DFT results

Within DFT-HSE06, Zr on Hf's site next to interstitial H in monoclinic HfO2 [P21/c] (charge 0, spin 1/2, about C1 symmetry, nucleus: Hf with 7 O at 2.05 to 2.25 Å, 3.34 Å from the atom with the most spin) (remark: hardly checked against measurements for such a metal; this charge is never the stable one; the isotropic part lacks core polarization) is found to have a Hf-177 isotropic HFCC of 14.3 MHz and a dipolar ¹⁷⁷Hf hyperfine coupling constant T (A∥ = a_iso + 2T) of -0.54 MHz.